First-principles data

Formula; Symmetry; Theory; Result
Er₂Mn₂O₇ pyrochlore; -; r2SCAN; "energy gain of noncollinear order over the lowest collinear state 0.0 meV per magnetic atom; energy lowering due to spin noncollinearity with the structure frozen 0.0 meV per magnetic atom; energy gain of noncoplanar order over the lowest coplanar or collinear state 0.0 meV per magnetic atom; energy gain of the lowest magnetic state found (collinear or noncollinear) over the trial's own order 0.0 meV per magnetic atom; ΔE = E(FM) − E(lowest order, noncollinear included) 0.0 meV per magnetic atom"
double perovskite Ba₂MnMoO₆; -; r2SCAN+U; "energy gain of noncollinear order over the lowest collinear state 0.0 meV per magnetic atom; energy lowering due to spin noncollinearity with the structure frozen 0.0 meV per magnetic atom; energy gain of noncoplanar order over the lowest coplanar or collinear state 0.0 meV per magnetic atom; energy gain of the lowest magnetic state found (collinear or noncollinear) over the trial's own order 0.0 meV per magnetic atom; net magnetic moment per magnetic atom with unconstrained spin directions 0.00 μ_B; net magnetization μ₀M with unconstrained spin directions 0.00 T"
BaCr₂O₄ (barium chromium oxide); Pmmn; r2SCAN; "energy gain of noncollinear order over the lowest collinear state 0.0 meV per magnetic atom; energy lowering due to spin noncollinearity with the structure frozen 3.1 meV per magnetic atom; energy gain of noncoplanar order over the lowest coplanar or collinear state 0.0 meV per magnetic atom; energy gain of the lowest magnetic state found (collinear or noncollinear) over the trial's own order 0.0 meV per magnetic atom; net magnetic moment per magnetic atom with unconstrained spin directions 0.00 μ_B; net magnetization μ₀M with unconstrained spin directions 0.00 T"
hexagonal terbium manganite; -; r2SCAN; "energy gain of noncollinear order over the lowest collinear state 5.0 meV per magnetic atom; energy lowering due to spin noncollinearity with the structure frozen 5.1 meV per magnetic atom; energy gain of noncoplanar order over the lowest coplanar or collinear state 0.0 meV per magnetic atom; energy gain of the lowest magnetic state found (collinear or noncollinear) over the trial's own order 5.0 meV per magnetic atom; angle between the nearest non-collinear spins 120 deg; ΔE = E(FM) − E(lowest order, noncollinear included) 41 meV per magnetic atom"
GdMgAu intermetallic; P6̄2m; r2SCAN; "energy gain of noncollinear order over the lowest collinear state 0.0 meV per magnetic atom; energy lowering due to spin noncollinearity with the structure frozen 0.0 meV per magnetic atom; energy gain of noncoplanar order over the lowest coplanar or collinear state 0.0 meV per magnetic atom; energy gain of the lowest magnetic state found (collinear or noncollinear) over the trial's own order 21.9 meV per magnetic atom; net magnetic moment per magnetic atom with unconstrained spin directions 0.00 μ_B; net magnetization μ₀M with unconstrained spin directions 0.00 T"
CoZn₃ intermetallic; P6₃/mmc; r2SCAN; "energy gain of noncollinear order over the lowest collinear state 0.0 meV per magnetic atom; energy lowering due to spin noncollinearity with the structure frozen 0.0 meV per magnetic atom; energy gain of noncoplanar order over the lowest coplanar or collinear state 0.0 meV per magnetic atom; energy gain of the lowest magnetic state found (collinear or noncollinear) over the trial's own order 0.0 meV per magnetic atom; net magnetic moment per magnetic atom with unconstrained spin directions 0.00 μ_B; net magnetization μ₀M with unconstrained spin directions 0.00 T"